[r2SCAN+U] double perovskite Ca2FeOsO6 in P2_1/c, at T = 600 K: lattice thermal conductivity along the a axis within a single 100 nm grain = 2.5 W/mK, lattice thermal conductivity along the b axis within a single 100 nm grain = 2.5 W/mK, phonon thermal conductivity in the c direction inside one 100 nm grain = 2.6 W/mK
[DFT (r2SCAN)] CaY4S7 in Cm: εs = 22
[DFT (r2SCAN)] Hf3GaC2 in P6_3/mmc: volume = 15 Å3/atom
[r2SCAN+U and HSE06] Na2UO2(BO3) in Cmcm: highest infrared-active longitudinal optical mode frequency = 1440 cm-1